Computed values

Compound	Symmetry	Case	Theory	Remark	Result
Y4GeBiSe2	#10	Sn_Bi center, substituted fraction x = 1/4	DFT (LDA)	doubtful: it includes the strain energy of another functional's geometry	substitutional energy 0.52 eV
CoNi2Al2	R-3m	-	hybrid DFT (HSE06)	-	density of electronic states g(E) within roughly 0.2 eV on either side of the Fermi level 0.268 states/eV per atom; spin polarisation of the electronic states near the Fermi level 20.07 %; largest atomic spin magnetic moment 1.716 μB